{"compound": "InRu2Sc", "space_group": "Fm-3m, No. 225", "method": "r2SCAN meta-GGA", "CIELAB lightness L*": 69, "redness (a*)": 3, "CIELAB yellow-blue coordinate b*": 2, "CIELAB chroma C*": 3}
{"compound": "Al2AuPd6", "space_group": "Fmmm, No. 69", "method": "r2SCAN meta-GGA", "CIELAB lightness L*": 81, "redness (a*)": 1, "CIELAB yellow-blue coordinate b*": 6, "CIELAB chroma C*": 6}
{"compound": "Rh2NiMgB", "space_group": "P4/mmm, No. 123", "method": "r2SCAN meta-GGA", "CIELAB lightness L*": 82, "redness (a*)": -1, "CIELAB yellow-blue coordinate b*": -1, "CIELAB chroma C*": 1}
{"compound": "Ga3ZnZr3", "space_group": "C2/m, No. 12", "method": "r2SCAN meta-GGA", "CIELAB lightness L*": 73, "redness (a*)": 3, "CIELAB yellow-blue coordinate b*": 3, "CIELAB chroma C*": 4}
{"compound": "La2FeRu3", "space_group": "R-3m", "method": "r2SCAN meta-GGA", "CIELAB lightness L*": 82, "redness (a*)": 3, "CIELAB yellow-blue coordinate b*": 4, "CIELAB chroma C*": 5}
{"compound": "dhcp iron monohydride", "method": "r2SCAN meta-GGA", "CIELAB lightness L*": 76, "redness (a*)": 1, "CIELAB yellow-blue coordinate b*": -2, "CIELAB chroma C*": 2}
{"compound": "La2Pd6Si3", "space_group": "P-62m", "method": "r2SCAN meta-GGA", "CIELAB lightness L*": 77, "redness (a*)": 0.00, "CIELAB yellow-blue coordinate b*": -2, "CIELAB chroma C*": 2}
{"compound": "Zn2Cu8Ti", "space_group": "C2/m, No. 12", "method": "r2SCAN meta-GGA", "CIELAB lightness L*": 86, "redness (a*)": -1, "CIELAB yellow-blue coordinate b*": 0.00, "CIELAB chroma C*": 1}